Calculated properties

At the HSE06 level, Ir_La in A-type La₂O₃ (remark: this charge state isn't settled) shows a nearest-neighbour Ir–O distance, charge state -2 of 2.05 Å, a displacement of Ir from the lattice site in charge state -2 of 1.28 Å, a nearest-neighbour Ir–O distance, charge state -4 of 2.04 Å and a displacement of Ir from the lattice site in charge state -4 of 1.34 Å.

At the r2SCAN ΔSCF on r2SCAN+rVV10 geometries level, a Ti atom (in C9H21O3Ti; bonded to 3 O, and to O of the surface) of the adsorbed product of the step O-H* + Ti(OiPr)4 → O-Ti(OiPr)3* + iPrOH on OH/H-terminated Ge(100)-(2×1) (one of each per dimer, all OH on the same side of the dimer row) (adsorbed at a surface density of 0.78 × 10¹⁴ per cm²) (remark: not checked against measurements; the product may have lower forms; less sure, as electrons probably drifted into a level that the hole pulls down; less sure for a transition metal in a compound) shows a core-level Ti 2p3/2 binding-energy shift (relative to Ti bonded to 4 O in gaseous Ti(OiPr)4) of -0.80 eV and a final-state (screening) part of the Ti 2p3/2 shift (relative to Ti bonded to 4 O in gaseous Ti(OiPr)4) of -1.45 eV.

At the PBE0-D3(BJ)/SMD//B3LYP-D4 level, the aqueous cleavage of the In-O bond of [In(OH)3-OSi(OH)3]⁻ (a cluster model of a silicate of In) by HF with H3O⁺ (reactants plus 3 explicit H2O, preformed etchant complex conc. 1 M, incoming group attaches to the metal first) (remark: this method missed its lab check; includes the metal's uptake of water; the metal may hold too few waters; forms with a further bridge, which can be much lower, were left out) shows a Gibbs free energy of the reactant complex relative to the separated reactants at 25 °C of -92.0 kJ mol⁻¹.

According to PBEsol on HSE06 geometries, Nb_Si in zinc blende SiGe (an ordered alloy, charge 0, spin 1/2, about D2d symmetry, nucleus: Nb with 4 Ge at 2.54 Å, part of the defect and with the most spin) (remark: transition-metal guests' couplings missed their lab check; much of the isotropic part may be the PAW potential's error; the PAW potential put a test molecule's isotropic part far off; the orbital term is left out, and may be large) has an A_iso(⁹³Nb) of 19.5 MHz.

According to PBE0-D3(BJ)//ωB97X-D3(BJ), the product complex of the gas-phase ligand exchange Pt(CH3)2(cod) + SiCl4 → Pt(CH3)(cod)Cl + SiCl3CH3 (singlet; cod: 1,5-cyclooctadiene) (remark: not checked against measurements) has a relative enthalpy ΔH at 298 K (isolated reactants taken as zero) of -85.4 kJ mol⁻¹.

According to HSE06 (relaxed in HSE06), F on O's site in amorphous In-Ga-Zn oxide (In:Ga:Zn = 3:1:2) (mean over sites) (remark: a learned potential made the glass; not checked against measurements; the sites that gave a value needn't be typical; some of the neutral vacancies are shallow in r2SCAN, and may ionise in a larger cell) has a Fermi level, counted upwards from the conduction band minimum, at which the ion takes two electrons and parts into a neutral O vacancy and a distant ion (charge +1) of 0.57 eV.

At the DLPNO-CCSD(T)/CBS//B3LYP-D4 plus ωB97M-V/SMD solvation with no outer waters level, the addition of neutral H₂O₂ to [Te(HO₂)(OH)₃] yielding [Te(HO₂)₂(OH)₂(H₂O)] in aqueous medium (ligand, in any protonation state: peroxide) (remark: not checked against measurements, and ωB97M-V/SMD's mean absolute error on binding constants is 9.3 log units) shows a log_10 K (25 °C) of -2.6.

At the LDA level, HfO₂ (polar orthorhombic Pca2₁) doped with Sc on 6.25% of the cation sublattice and charge-balanced by vacancies on 1.56% of O sites ((001) film with εxx = εyy = 0% in the film plane, one Hf₃₀Sc₂O₆₃ SQS supercell, all polar units switched together via the tetragonal phase) (remark: not checked against measurements) shows a ferroelectric switching barrier of 64.4 meV per formula unit, an energy offset of the reversed-polarization state from the starting state, without dopant migration of 5.3 meV per formula unit and a ½ΔP on switching, c-axis component of 53.0 μC/cm².

At the rev-vdW-DF2//r2SCAN+rVV10 level, the removal of one surface atom as AuF3(g) on initially bare Au(111), after adsorbing 20.6 F per nm² (0.87 nm² cell) (remark: not checked against measurements; a rebuilt layer, which a real surface needn't reach; an upper bound) shows a ΔE_removal at the most favorable site found, with any ligands drawn from the surface of 2.43 eV.

At the PBEsol level, the band of the symmetric N-C stretch of CH3 bonded to N (one mode per cell) at the reacting site after the step SiMe3* → SiMe2* + Me* (earlier: SiMe3(NMe2) dissociates at its bond to NMe2) on bare Al(111) surface (slab model with a cell area of 1.1 nm²) (remark: the product may have lower forms) shows an average bond length for the stretching mode of 1.470 Å.

At the r2SCAN on r2SCAN+rVV10 geometries level, a Cl atom (bonded to Ta) of intact adsorbed TaCl5 on (1̄11)-oriented monoclinic ZrO₂ after surface hydroxylation (4.5 × 10¹⁴ OH/cm² in bridging sites) (adsorbed at a surface density of 0.75 × 10¹⁴ per cm²) (remark: a bond of the surface opens) shows a ground-state partial charge on Cl from Bader analysis of -0.58 e, a Bader atomic charge q(Cl) in the core-hole final state, hole charge counted of 0.09 e and a ΔN_Bader of the adsorbate (core-hole state minus ground state, overestimates charge transfer) of 0.25.

According to RPBE//rev-vdW-DF2, AlH(CH₃)₂Cl* → Al(CH₃)₂Cl* + H* on the Al-terminated Ni₂Al₃(101̄1) surface (remark: this method puts whole depositions too far uphill) has a ΔE_rxn (species adsorbed separately) of 0.02 eV.

According to DD-r2SCAN, a nearest-neighbor W_Hf–Ga_Hf pair in HfZrO₄ [Pc] (chemically ordered alloy, most stable configuration at every charge state) (remark: not checked against measurements) has a relaxation volume ΔV_rel of the 0 charge state of -5.3 Å^3.

According to HSE06 on r2SCAN geometries, an O atom (bonded to 5 In; 3.00 Å from the defect) at an O vacancy (charge +2; the missing O was bonded to 4 In; nearest metals In at 2.1 Å, In at 2.2 Å, In at 2.2 Å, In at 2.2 Å and Ga at 3.4 Å) in a-In-Ga-O (cation ratio In:Ga = 1:1) (remark: such values missed their lab check; a learned potential made the glass) has a nuclear quadrupole coupling constant C_Q of ¹⁷O of 1.39 MHz.

According to PBE0-D3(BJ)//ωB97X-D3(BJ), the gas-phase dissociative ionization e⁻ + YCl3(PMe3) → YCl3⁺ + PMe3 + 2 e⁻ (remark: not checked against measurements) has an Eth (thermochemical, 0 K) of 11.95 eV.

According to r2SCAN+rVV10, the band of the Si-H stretch of SiH3 bonded to Si (mixed with the Si-H stretch of SiH3 bonded to C; one mode per cell) at the reacting site after the step Si2H6(g) → SiH3* + SiH3* (at the two atoms of one dimer (bare Si and bare C)) on otherwise H-covered Si(001)-2×1 (2.4 nm² cell) (remark: not checked against measurements; the product may have lower forms) has a surface-normal component of the infrared intensity per cell of 3.7 km/mol.